First-principles data

Within WC, TlKS [Pnma] is found to have an onset of strong absorption (10 per μm) of 2.311 eV, a reflectance at 589 nm of 27.59 %, a refractive index at 589 nm of 3.192, an extinction coefficient at 589 nm of 0.243, a refractive index at 193 nm of 1.051 and an extinction coefficient at 193 nm of 1.165.
A neutral Hg-on-Zn antisite in Hg2Zn2OF6 [Fd-3m] (44-atom cell, from the pure elements) was studied in SevenNet-0 (machine-learned potential), where its defect formation energy equals 3.3 eV.
Neutral antisite nickel on the rhodium sublattice (next to 8 Ni and 4 Rh) in Ni2Rh3 [I4/mmm] (in the nickel-rich limit, using a cell of 25 atoms) was studied in DFT-PBEsol, where its defect formation energy equals 0.2 eV.
Within DFT-HSE06, Ba2CN2Br2(0 1 0) [C2/m] (11.5 Å thin film) is found to have a surface energy of 0.3 J/m2.
Ga2AlLi3S6 [Cm] was studied in DFT-PBEsol, where its mean distance from Al to its 6 nearest neighbours equals 2.428 Å and its mean distance from Ga to its 6 nearest neighbours equals 2.472 Å.
Within HSEsol, Sn2AuPdSr(1 0 0) [P4/nmm] (7.0 Å thin film) is found to have a density of states within about 0.2 eV of the Fermi level of 0.381 states/eV per atom.
Within DFT-HSE06, GdSr2O4(0 1 0) [Pbam] (15.1 Å thin film) (remark: doubtful) is found to have an electron affinity of 4.0 eV.
The (110) surface of TiW2CrN2 [P4mm] (8.4 Å film) was studied in r2SCAN+rVV10, where its density of states within about 0.2 eV of the Fermi level equals 0.378 states/eV per atom.
Within DFT-r2SCAN, Ir8Fe3(1 0 0) [C2/m] (12.2 Å thin film) is found to have a net moment of 0.9 μB/atom.
A zinc atom occupying a cadmium lattice site in a sheet of CdBr2 (sublattice concentration 1/12) was studied in HSE12s, where its electron affinity equals 3.6 eV.
Neutral interstitial phosphorus in In3P2Sb [P3m1] (supercell of 48 atoms) was studied in rev-vdW-DF2 (remark: doubtful), where its net spin moment of the cell equals 0.002 μB and its largest spin moment on one atom equals 0.000 μB.
Within PET-OMat-S (machine-learned potential), NiGeP3 [Cc] is found to have a volume of 16 Å³/atom.
Within optB88-vdW, IrHfGe(10-10) [P6_3mc] (11.0 Å thin film) (remark: doubtful: the cells may differ in a second way, such as a distortion that only some of them made, so their differences needn't come from the stated change) is found to have a density of states within about 0.2 eV of the Fermi level of 0.632 states/eV per atom.
Within DFT (LDA), the (100) surface of HgZn4Te5 [Imm2] (8.7 Å film) (remark: doubtful: it includes the strain energy of another functional's geometry) is found to have a surface energy of 0.4 J/m2.
The (11-20) surface of BaIrSbO6 [P312] (10.6 Å film) was studied in HISS, where its ionization energy equals 6.9 eV.
ZnCu2La3 [P4/mmm] was studied in DFT-PBEsol, where its lowest optical phonon at the zone centre (negative if imaginary) equals 49.14 cm⁻¹.